Calculated properties

We ran r2SCAN+rVV10 on a neutral Sr vacancy in SrCo2N2 (I4/mcm) (30-atom cell, from the pure elements) and found that its formation enthalpy is 4.09 eV.
We ran r²SCAN on a neutral Si vacancy (site 1 of 3) in La2Ir3PdSi4 (P-4m2) (30-atom cell, from the pure elements) and found that its formation enthalpy is 2.51 eV.
We ran SevenNet-l3i5+D3(BJ) (machine-learned potential) on a neutral Ta vacancy defect (VTa) in La2 N3 O1 Ta1 (Immm) (35-atom cell, from the pure elements) and found that its formation enthalpy is 10.52 eV.
When a neutral Cl vacancy defect (VCl) in Cl6 Cs2 Li1 Tl1 (Fm-3m) (30-atom cell, from the pure elements) is calculated with r²SCAN, the formation enthalpy is 1.74 eV.
We ran DFT-LDA on a neutral O vacancy (next to 1 Sb) in USb2O6 (C2/m) (36-atom cell, from the pure elements) (remark: doubtful: it includes the strain energy of another functional's geometry) and found that its formation enthalpy is 4.14 eV.
When a neutral S-on-Hg antisite in HgS (P42/mnm) (32-atom cell, Hg-rich) is calculated with r2SCAN+D4 (remark: doubtful: it includes the strain energy of another functional's geometry), the formation enthalpy is 2.44 eV.
When a neutral N-on-P antisite in In4N2PAs (P3m1) (32-atom cell, from the pure elements) is calculated with GGA-PBEsol, the formation enthalpy is 0.31 eV.
We ran PET-OMat-S (machine-learned potential) on a neutral Pt vacancy in PtSeTe (P21/m) (24-atom cell, from the pure elements) and found that its formation enthalpy is 2.33 eV.
When a neutral Zr antisite on the Sc site (ZrSc) in Hf2 Sc2 Zr1 (R-3m) (35-atom cell, from the pure elements) is calculated with HSE (remark: doubtful: it includes the strain energy of another functional's geometry), the formation enthalpy is -0.10 eV.
We ran HSE on a neutral Al vacancy (next to 6 Al, 6 Rh and 2 Ru) in RuRh3Al4 (Pmmm) (32-atom cell, from the pure elements) (remark: doubtful: it includes the strain energy of another functional's geometry) and found that its formation enthalpy is 4.57 eV.
When a neutral O vacancy defect (VO) (next to 2 Al and 2 Zr) in Al4 O10 Ti1 Zr1 (Amm2) (48-atom cell, from the pure elements) is calculated with r²SCAN, the formation enthalpy is 6.38 eV.
When neutral B at an interstitial site (B_i) in Mo7 Nb1 (R-3m) (32-atom cell, Nb-rich) is calculated with r²SCAN, the formation enthalpy is 1.61 eV.
When a neutral Bi vacancy in PtPd9Bi2 (P4/mmm) (24-atom cell, from the pure elements) is calculated with r²SCAN, the formation enthalpy is 2.54 eV.
When a neutral Cs vacancy (11-fold site) in Cs3CdBr5 (I4/mcm) (36-atom cell, from the pure elements) is calculated with DFT-LDA (remark: doubtful: it includes the strain energy of another functional's geometry), the formation enthalpy is 4.90 eV.
When a neutral Se antisite on the Te site (SeTe) (next to 1 Hf and 2 Ta) in Hf1 Se2 Ta1 Te2 (P-1) (24-atom cell, from the pure elements) is calculated with r²SCAN (remark: doubtful: it includes the strain energy of another functional's geometry), the formation enthalpy is -0.84 eV.
When a neutral S vacancy defect (VS) (site 4 of 7) in Mo1 Nb3 S7 Se1 (R3m) (36-atom cell, from the pure elements) is calculated with HSE (remark: doubtful: it includes the strain energy of another functional's geometry), the formation enthalpy is 1.93 eV.
When neutral Cu at an interstitial site (Cu_i) in Mg1 Te1 (P42/mnm) (32-atom cell, Mg-rich) is calculated with r²SCAN, the formation enthalpy is 2.52 eV.
When a neutral Cu vacancy defect (Va_Cu) in Cu1 Rh1 V6 (Pm-3) (32-atom cell, from the pure elements) is calculated with GGA-PBEsol, the formation enthalpy is 2.92 eV.
We ran MS0 on a neutral N vacancy defect (VN) in Ca1 N2 Sn1 (I-42d) (32-atom cell, from the pure elements) (remark: doubtful: it includes the strain energy of another functional's geometry) and found that its formation enthalpy is 1.75 eV.
We ran r2SCAN+D3(BJ)-ATM on a neutral Se antisite on the Ag site (SeAg) (site 1 of 2) in Ag2 Al1 Cu1 Se4 (I-4) (32-atom cell, from the pure elements) (remark: doubtful: it includes the strain energy of another functional's geometry) and found that its formation enthalpy is 1.00 eV.
We ran DFT-LDA on neutral B at an interstitial site (B_i) in Ba2 In1 O6 Pt1 (Fm-3m) (30-atom cell, from the pure elements) (remark: doubtful: it includes the strain energy of another functional's geometry) and found that its formation enthalpy is -1.30 eV.
When a neutral Ta antisite on the Te site (TaTe) in Se2 Ta1 Te2 Zr1 (P-3m1) (24-atom cell, from the pure elements) is calculated with HSE06+D3(BJ) (remark: doubtful: it includes the strain energy of another functional's geometry), the formation enthalpy is 3.60 eV.
We ran GGA-PBEsol on a neutral Si vacancy defect (VSi) (12-fold site) in B2 Mn6 Si1 (Immm) (36-atom cell, from the pure elements) (remark: doubtful: the cells may be in different spin or electronic states, so their differences needn't come from the stated change) and found that its formation enthalpy is 3.34 eV.
When a neutral Al vacancy defect (VAl) in Al1 Ga2 In1 P4 (P3m1) (32-atom cell, from the pure elements) is calculated with r²SCAN, the formation enthalpy is 4.94 eV.